Calculated properties

* hydroxylated hexagonal La2O3(0001), with 10.0 OH per nm², reaction O-H* + MoO2Cl2 → O-MoOCl2(OH)*, 1.20 nm² cell: HSE06-D3(BJ)//r2SCAN+rVV10 (remark: r2SCAN+rVV10 missed its lab check on barriers; a higher saddle may lie on the way; includes a surface proton's move; other bonds change too; the saddle may be that of another motion; the slab has a lower form; the surface has many forms, and lower ones may exist) activation barrier (from the adsorbed state) 0.95 eV
* bare TiN(100), MoO2Cl2 adsorbed on a full inhibitor layer of benzaldehyde (bound by benzaldehyde → benzaldehyde*; 2.2 per nm²), 1.78 nm² cell, gas at 10 Pa: transition-state theory on rev-vdW-DF2//r2SCAN+rVV10 (remark: not checked against measurements; its electronic state is in doubt; with estimated vibrations) log10 of the equilibrium fractional coverage by the intact molecule, ignoring reactions (400 °C) -5.1